{"formula": "the gas-phase reaction NiCl2(PMe3)2 → NiCl2(PMe3) + PMe3", "xc": "CCSD(T)//PBE0-D3(BJ)", "remark": "a ground state's spin is unsure; a large T1 diagnostic", "reaction enthalpy for bond cleavage at 298 K [kJ mol⁻¹]": 171.2}
{"formula": "the gas-phase reaction In(NMe2)(OH)2 → In(NMe2)(OH) + OH", "xc": "r2SCAN-D4//PBE0-D3(BJ)", "remark": "not checked against measurements", "reaction enthalpy for bond cleavage at 298 K [kJ mol⁻¹]": 320.9}
{"formula": "gas-phase reaction Zr(OMe)4 → Zr(OMe)3 + OMe", "xc": "PBE0-D3(BJ)", "remark": "not checked against measurements", "reaction enthalpy for bond cleavage at 298 K [kJ mol⁻¹]": 447.0, "molar reaction entropy Δ_rS_m at 298 K and 1 bar [J/(mol K)]": 185}
{"formula": "gas-phase reaction Cu(nacnac)(PF3) → Cu(nacnac) + PF3", "case": "nacnac: N,N'-dimethyl-2,4-pentanediiminato", "xc": "r2SCAN-D4//PBE0-D3(BJ)", "remark": "this method missed its lab check", "reaction enthalpy for bond cleavage at 298 K [kJ mol⁻¹]": 153.9}
{"formula": "gas-phase reaction TaCl5(NCMe) → TaCl5 + MeCN", "case": "NCMe: acetonitrile", "xc": "ωB97M(2)//PBE0-D3(BJ)", "remark": "not checked against measurements", "reaction enthalpy for bond cleavage at 298 K [kJ mol⁻¹]": 82.1}
{"formula": "gas-phase reaction ZnHEt → ZnH + Et", "xc": "ωB97M(2)//PBE0-D3(BJ)", "remark": "the same calculation in ωB97M-V missed its lab check", "reaction enthalpy for bond cleavage at 298 K [kJ mol⁻¹]": 288.4}
{"formula": "gas-phase reaction SnF4(OMe2) → SnF4 + Me2O", "xc": "CCSD(T)//PBE0-D3(BJ)", "remark": "not checked against measurements", "reaction enthalpy for bond cleavage at 298 K [kJ mol⁻¹]": 89.3}
{"formula": "gas-phase reaction Ge(iPrCp)2 → Ge(iPrCp) + iPrCp", "xc": "ωB97M(2)//PBE0-D3(BJ)", "remark": "not checked against measurements", "reaction enthalpy for bond cleavage at 298 K [kJ mol⁻¹]": 279.9}
{"formula": "gas-phase reaction AlEt2 → AlEt + Et", "xc": "CCSD(T)//PBE0-D3(BJ)", "remark": "not checked against measurements", "reaction enthalpy for bond cleavage at 298 K [kJ mol⁻¹]": 159.7}
{"formula": "gas-phase reaction HfMe4 → HfMe3 + Me", "xc": "ωB97M-V//PBE0-D3(BJ)", "remark": "not checked against measurements", "reaction enthalpy for bond cleavage at 298 K [kJ mol⁻¹]": 344.6, "free energy change ΔG for the reaction at 298 K, 1 bar [kJ mol⁻¹]": 298, "free energy change ΔG for the reaction at 500 K, 1 bar [kJ mol⁻¹]": 264, "free energy change ΔG for the reaction at 700 K, 1 bar [kJ mol⁻¹]": 231}
{"formula": "gas-phase reaction GeMe3(nBu) → GeMe3 + nBu", "xc": "PBE0-D3(BJ)", "reaction enthalpy for bond cleavage at 298 K [kJ mol⁻¹]": 311.8, "molar reaction entropy Δ_rS_m at 298 K and 1 bar [J/(mol K)]": 194}
{"formula": "the gas-phase reaction AlMe(NMe2)2 → Al(NMe2)2 + Me", "xc": "ωB97M(2)//PBE0-D3(BJ)", "remark": "not checked against measurements", "reaction enthalpy for bond cleavage at 298 K [kJ mol⁻¹]": 356.7}
{"formula": "the gas-phase reaction Ga(acnac)3 → Ga(acnac)2 + acnac", "case": "acnac: 4-methylamino-3-penten-2-onato", "xc": "r2SCAN-D4//PBE0-D3(BJ)", "remark": "not checked against measurements; the program warned about an electronic state", "reaction enthalpy for bond cleavage at 298 K [kJ mol⁻¹]": 333.2}
{"formula": "gas-phase reaction Mo(vinyl)F5 → MoF5 + vinyl", "xc": "CCSD(T)//PBE0-D3(BJ)", "remark": "not checked against measurements", "reaction enthalpy for bond cleavage at 298 K [kJ mol⁻¹]": 140.5}
{"formula": "gas-phase reaction Cu(NMe2) → Cu + NMe2", "xc": "r2SCAN-D4//PBE0-D3(BJ)", "remark": "not checked against measurements", "reaction enthalpy for bond cleavage at 298 K [kJ mol⁻¹]": 189.8}
{"formula": "gas-phase reaction WBr3 → WBr2 + Br", "xc": "ωB97M-V//PBE0-D3(BJ)", "remark": "a ground state's spin is unsure", "reaction enthalpy for bond cleavage at 298 K [kJ mol⁻¹]": 354.2, "free energy change ΔG for the reaction at 298 K, 1 bar [kJ mol⁻¹]": 313, "free energy change ΔG for the reaction at 500 K, 1 bar [kJ mol⁻¹]": 284, "free energy change ΔG for the reaction at 700 K, 1 bar [kJ mol⁻¹]": 254}
{"formula": "gas-phase reaction Ga(MeCp) → Ga + MeCp", "xc": "ωB97M(2)//PBE0-D3(BJ)", "remark": "not checked against measurements", "reaction enthalpy for bond cleavage at 298 K [kJ mol⁻¹]": 353.3}
{"formula": "gas-phase reaction GaH3(CO) → GaH3 + CO", "xc": "ωB97M-V//PBE0-D3(BJ)", "remark": "this method missed its lab check", "reaction enthalpy for bond cleavage at 298 K [kJ mol⁻¹]": 27.0, "free energy change ΔG for the reaction at 298 K, 1 bar [kJ mol⁻¹]": -8, "free energy change ΔG for the reaction at 500 K, 1 bar [kJ mol⁻¹]": -32, "free energy change ΔG for the reaction at 700 K, 1 bar [kJ mol⁻¹]": -55}
{"formula": "gas-phase reaction TaCl4(acac) → TaCl4 + acac", "case": "acac: acetylacetonato", "xc": "PBE0-D3(BJ)", "remark": "not checked against measurements", "reaction enthalpy for bond cleavage at 298 K [kJ mol⁻¹]": 402.2, "molar reaction entropy Δ_rS_m at 298 K and 1 bar [J/(mol K)]": 222}
{"formula": "gas-phase reaction RhH(PF3)4 → RhH(PF3)3 + PF3", "xc": "ωB97M(2)//PBE0-D3(BJ)", "remark": "not checked against measurements", "reaction enthalpy for bond cleavage at 298 K [kJ mol⁻¹]": 139.6}
{"formula": "gas-phase reaction WCl5(OH) → WCl4(OH) + Cl", "xc": "CCSD(T)//PBE0-D3(BJ)", "reaction enthalpy for bond cleavage at 298 K [kJ mol⁻¹]": 198.2}
{"formula": "gas-phase reaction SiCl2(SMe2) → SiCl2 + Me2S", "xc": "ωB97M(2)//PBE0-D3(BJ)", "remark": "not checked against measurements", "reaction enthalpy for bond cleavage at 298 K [kJ mol⁻¹]": 69.8}
{"formula": "gas-phase reaction W(CO)5(PMe3) → W(CO)5 + PMe3", "xc": "r2SCAN-D4//PBE0-D3(BJ)", "remark": "this method missed its lab check", "reaction enthalpy for bond cleavage at 298 K [kJ mol⁻¹]": 218.9}
{"formula": "gas-phase reaction MoCpMe(CO)3 → MoCpMe(CO)2 + CO", "xc": "ωB97M-V//PBE0-D3(BJ)", "remark": "this method missed its lab check", "reaction enthalpy for bond cleavage at 298 K [kJ mol⁻¹]": 144.1, "free energy change ΔG for the reaction at 298 K, 1 bar [kJ mol⁻¹]": 96, "free energy change ΔG for the reaction at 500 K, 1 bar [kJ mol⁻¹]": 63, "free energy change ΔG for the reaction at 700 K, 1 bar [kJ mol⁻¹]": 30}
{"formula": "gas-phase reaction InMe2(SMe) → InMe2 + SMe", "xc": "CCSD(T)//PBE0-D3(BJ)", "remark": "not checked against measurements", "reaction enthalpy for bond cleavage at 298 K [kJ mol⁻¹]": 305.4}
{"formula": "gas-phase reaction Sb(CF3)3 → Sb(CF3)2 + CF3", "xc": "r2SCAN-D4//PBE0-D3(BJ)", "reaction enthalpy for bond cleavage at 298 K [kJ mol⁻¹]": 210.4}
{"formula": "gas-phase reaction Y(tfac)3 → Y(tfac)2 + tfac", "case": "tfac: trifluoroacetylacetonato", "xc": "PBE0-D3(BJ)", "remark": "not checked against measurements; the functionals disagree widely", "reaction enthalpy for bond cleavage at 298 K [kJ mol⁻¹]": 467.4, "molar reaction entropy Δ_rS_m at 298 K and 1 bar [J/(mol K)]": 200}
{"formula": "the gas-phase reaction BPhCl2 → BCl2 + Ph", "xc": "ωB97M-V//PBE0-D3(BJ)", "remark": "not checked against measurements", "reaction enthalpy for bond cleavage at 298 K [kJ mol⁻¹]": 506.7, "free energy change ΔG for the reaction at 298 K, 1 bar [kJ mol⁻¹]": 450, "free energy change ΔG for the reaction at 500 K, 1 bar [kJ mol⁻¹]": 411, "free energy change ΔG for the reaction at 700 K, 1 bar [kJ mol⁻¹]": 372}
{"formula": "gas-phase reaction VCl4 → VCl3 + Cl", "xc": "ωB97M-V//PBE0-D3(BJ)", "remark": "unsure, as CCSD(T) disagrees", "reaction enthalpy for bond cleavage at 298 K [kJ mol⁻¹]": 275.8, "free energy change ΔG for the reaction at 298 K, 1 bar [kJ mol⁻¹]": 233, "free energy change ΔG for the reaction at 500 K, 1 bar [kJ mol⁻¹]": 204, "free energy change ΔG for the reaction at 700 K, 1 bar [kJ mol⁻¹]": 175}
{"formula": "gas-phase reaction YCl3(SMe2) → YCl3 + Me2S", "xc": "CCSD(T)//PBE0-D3(BJ)", "remark": "not checked against measurements", "reaction enthalpy for bond cleavage at 298 K [kJ mol⁻¹]": 123.9}
{"formula": "the gas-phase reaction NbCl4(SMe) → NbCl4 + SMe", "xc": "ωB97M-V//PBE0-D3(BJ)", "remark": "not checked against measurements", "reaction enthalpy for bond cleavage at 298 K [kJ mol⁻¹]": 183.4, "free energy change ΔG for the reaction at 298 K, 1 bar [kJ mol⁻¹]": 131, "free energy change ΔG for the reaction at 500 K, 1 bar [kJ mol⁻¹]": 96, "free energy change ΔG for the reaction at 700 K, 1 bar [kJ mol⁻¹]": 62}
{"formula": "gas-phase reaction Pd(PMe3)3 → Pd(PMe3)2 + PMe3", "xc": "CCSD(T)//PBE0-D3(BJ)", "remark": "not checked against measurements", "reaction enthalpy for bond cleavage at 298 K [kJ mol⁻¹]": 79.7}